First-principles data

MgO (Fm-3m, No. 225), magnesium-site arsenic, charge state +3, free-carrier scattering neglected, defect concentration 1 × 10²⁰ cm⁻³
functional: r2SCAN + T-matrix and Boltzmann transport
remark: this method missed its lab check on dopants that give free carriers; the defect's scattering is probably a little low
mean phonon-defect scattering rate from the force-constant change alone (2 THz): 0.64 ns⁻¹
mean phonon-defect scattering rate from the force-constant change alone (3 THz): 2.7 ns⁻¹
mean phonon-defect scattering rate from the force-constant change alone (4 THz): 7.3 ns⁻¹
mean phonon-defect scattering rate from the force-constant change alone (6 THz): 90 ns⁻¹
mean phonon-defect scattering rate from the force-constant change alone (8 THz): 130 ns⁻¹
mean phonon-defect scattering rate from the force-constant change alone (12 THz): 190 ns⁻¹

thermal ALD of Mo on Mo(321) from MoO2I2, then Si2H6, doses: 10 Pa for 2 s then 100 Pa for 10 s, with 5 s purges
functional: a mean-field microkinetic model on optB88-vdW//rev-vdW-DF2 (worse than guessing on published processes)
remark: this model missed its lab check; every site acts as a step edge in the model; some by-products' volatility is assumed; saturation is unsure, as dense layers rebuild the surface; no growth of Mo, with solid SiO2 favoured; that may be false, as this functional puts deposition too far uphill; the precursor alone deposits more if its residues can form a compound
net Mo growth per cycle (300 °C): 0.00 atoms/nm²

polar orthorhombic (Pca21) HfO2 with Al on 12.5% of the cation sites and F on 6.25% of the anion sites, stress-free, one quasi-random Hf28Al4O60F4 cell
functional: PBEsol
remark: not checked against measurements; a more distorted form of the stress-free polar phase is lower
theoretical band gap (counting any defect levels): 4.36 eV

Al–H bond cleavage in AlH(N(CH3)3)* to form Al(N(CH3)3)* and H* on Cu(111)
functional: harmonic transition-state theory on r2SCAN+rVV10//rev-vdW-DF2
remark: the same calculation in rev-vdW-DF2 missed its lab check on barriers
log10 of the forward rate constant in s⁻¹ (200 °C): 11.2
log10 of the forward rate constant in s⁻¹ (300 °C): 11.5
log10 of the forward rate constant in s⁻¹ (400 °C): 11.7
log10 of the backward rate constant in s⁻¹ (300 °C, per site at unit coverages): 11.5

a-InZnO (In:Zn = 1:1), O atom (bonded to 3 In and 1 Zn at 2.04 to 2.23 Å), melt-quench model no. 3, without defects
functional: LAK on r2SCAN geometries
remark: such values missed their lab check; a learned potential made the glass
quadrupole coupling C_Q of ¹⁷O: 2.08 MHz

an O vacancy in amorphous InGaZnO4 of low density (5.53 g/cm³), mean over O sites bonded to 2 In + 2 Ga
functional: r2SCAN
remark: a learned potential made the glass; not checked against measurements
energy relative to the average O site (charge +2): -0.23 eV

Al_Hf in a stack of (010)-oriented m-HfO2 between (001)-oriented TiN electrodes with an O excess of 7.5 nm⁻², 7-fold O-coordinated site in m-HfO2, 3.4 Å from the electrode's outermost plane at interface 1, 9.4×10¹³ cm⁻²
functional: HSE06
remark: one site in one model; the defect moves or rebonds away from this site; includes a wider rearrangement of the stack; a hybrid's energy for a metal is a doubtful reference; not checked against measurements
formation energy at the electrode's Fermi level (against fcc Al and hcp Hf): 2.37 eV

pristine TiN(100), reaction [C4H10O3Si]H* + Ru(EtCp)2 → [C4H10O3Si]Ru(EtCp)* + EtCpH (Ru(EtCp)2 = bis(ethylcyclopentadienyl)ruthenium) at a full inhibitor layer of butyltrihydroxysilane (bound by Si(nBu)(OH)3 → SiC4H11O3* + ½ H2; 5.6 per nm²), less one molecule per cell,, supercell area of 1.78 nm²
functional: optB88-vdW//r2SCAN+rVV10
remark: not checked against measurements; from a constrained structure, not a true saddle
transition-state energy (relative to the separated reactants): 5.28 eV
activation barrier (from the adsorbed state): 6.14 eV

wurtzite CdSe (P6_3mc, No. 186), molybdenum at an interstitial site, μ_i = μ_i(pure element) for every species
functional: HSE06
remark: a lower state may be missing; a hybrid suits this metal reservoir poorly; not checked against measurements
formation energy with Fermi level in mid gap: 2.50 eV
most stable charge with Fermi level in mid gap: 3 e
formation energy with Fermi level at valence band top (charge +3): 0.12 eV
formation energy with Fermi level at valence band top (charge +2): 0.95 eV
formation energy with Fermi level at valence band top (charge +1): 2.36 eV

substitutional Cu on the Mo site in amorphous Mo2C, site average
functional: r2SCAN
remark: not checked against measurements; a learned potential made the glass; some hops end in hardly any well; sites were chosen for an easy hop of the host's atom
barrier to hop into a neighbouring Mo vacancy: 0.44 eV
activation energy of the vacancy hop relative to Mo's own (barrier difference less binding): -0.70 eV

the reaction AlF* + H* → Al* + HF* on W(110)
functional: optB88-vdW//rev-vdW-DF2
remark: this method puts whole depositions too far uphill
reaction energy (each species adsorbed separately): 2.45 eV

a free-standing (101) film of 6 cation layers cut from tetragonal (P42/nmc) HfO2, indexed on a 3.6 × 3.6 × 5.2 Å cell, bare, doped with 1 Mg for Hf and 1 O vacancy per 45 Å² cell, dopants in the middle layers
functional: PBEsol on r2SCAN+rVV10 geometries
remark: not checked against measurements; includes the doped film's leaving its phase
solution energy (taking up rock-salt MgO and giving off monoclinic HfO2): -0.057 eV per Mg
magnitude of the change on doping in the vacuum-level step: 0.13 eV

HfZrO4 (Pc), interstitial O, polar orthorhombic phase, Hf and Zr in alternate (001) planes, charge 0, on the O site with 2 Zr at 2.04 to 2.16 Å and 1 Hf at 2.13 Å, atom: O with 1 O at 1.46 Å, 2 Hf at 2.09 to 2.74 Å and 2 Zr at 2.17 to 2.84 Å, part of the defect
functional: PBEsol ΔSCF on r2SCAN geometries
remark: such values missed their lab check
core-level O 1s binding-energy shift (relative to the mean over O's sites in the perfect crystal): 2.01 eV

surface reaction CH3C(CH3)OH_ads → CH3C(CH3)O_ads + H_ads on single-crystal Ru(0001)
functional: rev-vdW-DF2
remark: not checked against measurements
reaction energy (each species adsorbed separately): -0.54 eV

amorphous Si3N4 surface with 4.3 NH2 nm⁻² and 4.3 NH nm⁻², reaction N-H* + MoCl5 → N-MoCl4* + HCl at a full inhibitor layer of hexafluoroacetylacetone (enol) (bound by Hhfac + NH2* → C5HO2F6* + NH3; 1.7 per nm²), 1.16 nm² supercell, gas pressure 10 Pa
functional: transition-state theory on HSE06-D3(BJ)//r2SCAN+rVV10
remark: not checked against measurements; its edge-sharing tetrahedra may be unusually reactive; its electronic state is in doubt; one patch of a glass that a learned potential made; the slab has a lower form; with estimated vibrations
Arrhenius activation energy of the reaction from the adsorbed state (400 °C): 1.02 eV
log10 of the rate constant of the reaction from the adsorbed state in s⁻¹ (400 °C): 3.9

TiO2 in the rutile structure with Ti partially replaced by Y and Mo (2 and 1, respectively, in 8 formula units), stress-free orthorhombic cell (Imm2), most stable ordering examined
functional: r2SCAN+rVV10
remark: not checked against measurements
share of O in the valence band edge: 0.97
share of Ti in the conduction band edge: 0.59
share of Mo in the conduction band edge: 0.25
share of O in the conduction band edge: 0.13

clean GaN(10-10), reaction AsH3(g) → AsH2* + H* (dissociative adsorption; AsH2 goes to the Ga atom and H to the N atom) at two bonded surface atoms (bare Ga and bare N), 1.32 nm² cell
functional: HSE06-D3(BJ)//r2SCAN+rVV10
remark: not checked against measurements
adsorption energy before reaction (negative if bound): -1.01 eV
reaction energy (from the separated reactants to the product): -2.75 eV

gaseous POI, name: iodooxophosphorus
functional: ωB97X-D3(BJ)
P-O distance: 1.461 Å
P-I distance: 2.441 Å
I-P-O angle: 109 degrees

SiO2 (amorphous, 4.1 surface OH per nm²), C atom (in a molecule with no bond to the surface; bonded to 3 C and Hf; one of 2 alike) of intact adsorbed Hf(MeCp)2Me(OMe), adsorption density 0.69 nm⁻²
functional: HSE06 ΔSCF on r2SCAN+rVV10 geometries
remark: its lab check passed, but had no case like this; one small patch, and a learned potential made the glass; the surface is metastable, as it has a lower form
core-level C 1s binding energy (from the vacuum level of the adsorbate-free surface, calibrated to one measured line): 290.31 eV

CoSi2 (Fm-3m), Au migration by the vacancy mechanism, on Si's site, paired with a vacancy of Si, rich limits set by the pure elements or spontaneous vacancies, ignoring other compounds
functional: r2SCAN
remark: this method missed its lab check; diffusion in real samples may be far faster
activation energy of diffusion with equilibrium vacancies (Co-rich): 2.27 eV
activation energy of diffusion with equilibrium vacancies (Si-rich): 2.88 eV

AlN(0001) with 0.75 ML NH2 + 0.25 ML NH3 on the surface Al atoms, Mo(CO)6 adsorbed, 1.00 nm² supercell, gas pressure 10 Pa
functional: transition-state theory on optB88-vdW//r2SCAN+rVV10
remark: not checked against measurements; the polar slab has an unscreened field
log10 of the equilibrium fractional coverage by the intact molecule, ignoring reactions (250 °C): -8.4

RuAl (Pm-3m, No. 221), randomly placed S atoms on Al sites, 6.1 defects per 100 lattice sites, i.e. 12% of the Al sublattice
functional: PBEsol
typical distance from S to the nearest S: 3.76 Å
typical distance from S to the nearest Al: 2.92 Å
typical distance from S to the nearest Ru: 2.33 Å
typical distance from Al to the nearest Al: 2.88 Å
typical distance from Al to the nearest Ru: 2.54 Å
typical distance from Ru to the nearest Ru: 2.86 Å

single W atom on freestanding 1T-PtS2 monolayer with one S vacancy in the top S layer
functional: RPBE on r2SCAN+rVV10 geometries
remark: the same calculation in r2SCAN+rVV10 missed its lab check
energy relative to the free atom (at the transition state for passing through): -1.71 eV

wurtzite GaN doped with 45.8% Sc on the cation sites, zero stress, one Ga26Sc22N48 special quasirandom structure (SQS), single-domain
functional: PBEsol
remark: not checked against measurements
piezoelectric constant e33: 2.21 C/m²
piezoelectric constant e31: -0.57 C/m²
piezoelectric constant e15: -0.22 C/m²
piezoelectric constant e31,f of a clamped film: -2.18 C/m²